Computed values

Compound	Symmetry	Functional	Remark	Enthalpy of mixing ΔH_mix from the P6/mmm end members BaLaZn4 and BaLaIn4 [meV/atom]
BaLaZn2In2	P-3m1	HSE06	doubtful: the cell and its end members may not have kept one structure	-81.34